Simulation summary

Formula, Space group, Case, Method, Remark, Substitution energy [eV]
PbGe, "P3m1, no. 156", "substitutional Sb impurity at the Pb site (site 1 of 3), 1 out of 12", GGA-PBEsol, -, 0.36
Ge3SiO8, C2/m, "Sb substituting for Si, 1 in 4", r²SCAN, doubtful, 6.46
HfTiSi4, F222, "Nb substituting for Ti, 1 in 6", PET-OMat-S (machine-learned potential), -, -0.13
Au3AgIn, "P3m1, no. 156", "substitutional Zn impurity at the In site, 1 out of 6", GGA-PBEsol, doubtful: it includes the strain energy of another functional's geometry, 0.59
CoAl3, P4/mmm, "Mn substituting for Co, 1 in 8", MACE-MPA-0 (machine-learned potential), -, 0.77
GaAl3N2As2, "R3m, no. 160", "substitutional S impurity at the N site (next to 3 Al and 1 Ga), 1 out of 8", GGA-PBEsol, doubtful, -0.19
ScGaO3, Cm, "Hg substituting for Sc (6-fold site), 1 in 6", r²SCAN, -, 9.63
half-Heusler HfNiSn, -, "substitutional Sb impurity at the Sn site, 1 out of 8", PET-OMat-S (machine-learned potential), -, -0.14
NaCu2, Fd-3m, "Cd substituting for Cu, 1 in 16", GGA-PBEsol, -, -0.21
Cs2ClBr, "P4/mmm, no. 123", "substitutional O impurity at the Cl site, 1 out of 8", GGA-PBEsol, -, 3.12
SnSSe, "Cm, no. 8", "substitutional Sb impurity at the Se site (site 4 of 4), 1 out of 8", PBEsol+D3, doubtful: it includes the strain energy of another functional's geometry, 1.38
δ′-NbN, P63/mmc, "S substituting for N, 1 in 18", revPBE, doubtful: it includes the strain energy of another functional's geometry, 3.19
KO, P-62m, "Cl substituting for O (site 1 of 2), 1 in 18", LDA, doubtful: it includes the strain energy of another functional's geometry, 0.09
full-Heusler Co2ZrGa, -, "substitutional Al impurity at the Ga site, 1 out of 8", PET-OMat-S (machine-learned potential), -, -0.34
bcc W, -, "Fe at a substitutional site, 1 out of 32", r²SCAN+rVV10, doubtful: it includes the strain energy of another functional's geometry, 0.83
Zr3TiN4, "P4/mmm, no. 123", "substitutional Hf impurity at the Zr site (site 1 of 2), +0.75% biaxial strain in the (001) plane, 1/12 doping", PET-MAD-S 1.6 (machine-learned potential), -, 0.03
Pt2SSe3, "P3m1, no. 156", "substitutional Br impurity at the Se site (site 1 of 3), 1 out of 12", optB88-vdW, doubtful: it includes the strain energy of another functional's geometry, -0.01
Mo2SSe3, "P3m1, no. 156", "substitutional P impurity at the S site, 1 out of 4", PBE+D3(BJ), -, 1.55
Co2Al5, "P63/mmc, no. 194", "substitutional Zn impurity at the Al site (next to 10 Al and 3 Co), 1 out of 20", MACE-MPA-0 (machine-learned potential), -, 0.39
SrHg, "Pm-3m, no. 221", "substitutional Ag impurity at the Hg site, 1 out of 16", GGA-PBE, -, 0.56
CoP3 skutterudite, -, "substitutional Ni impurity at the Co site, 1 out of 8", GGA-PBE, -, 0.99
Y2ScAlN4, "R-3m, no. 166", "substitutional O impurity at the N site (next to 3 Al and 3 Y), 1 out of 16", r²SCAN, -, -3.02
SiGe, Imm2, "P substituting for Ge, under +1.2% of biaxial strain in the (110) plane, 1 in 16", GGA-PBEsol, -, 0.38
wurtzite MgO, -, "substitutional Al impurity at the Mg site, 1 out of 18", TPSS, doubtful: it includes the strain energy of another functional's geometry, 0.62
GeSi5N8, "I-4, no. 82", "substitutional Ga impurity at the Si site (site 1 of 2), 1 out of 10", LDA, doubtful: it includes the strain energy of another functional's geometry, 3.35
LaRhGe3, "I4mm, no. 107", "substitutional Sn impurity at the Ge site (4-fold site), 1 out of 15", r²SCAN, -, 0.33
SnGeTe2, Cm, "In substituting for Sn, 1 in 9", optB88-vdW, "doubtful: the cells may differ in a second way, such as a distortion that only some of them made, so their differences needn't come from the stated change", 0.01
GeBi2Sb2Te7, "P3m1, no. 156", "substitutional In impurity at the Sb site (site 1 of 2), 1 out of 6", SevenNet-l3i5 (machine-learned potential), doubtful: it includes the strain energy of another functional's geometry, -0.41
C54 TiSi2, "Fddd, no. 70", "substitutional Mo impurity at the Ti site, 1 out of 12", PET-OMat-S (machine-learned potential), -, 0.08
In6PAs3Sb2, "P3m1, no. 156", "substitutional Cd impurity at the In site (site 1 of 6), 1 out of 18", PET-OMat-S (machine-learned potential), -, 0.43
Sn2Si4C5Ge, "Pm, no. 6", "substitutional In impurity at the Sn site (4-fold site), 1 out of 4", GGA-PBEsol, -, -0.10
PdNi, P-6m2, "Co substituting for Ni, 1 in 18", GGA-PBEsol, -, -0.04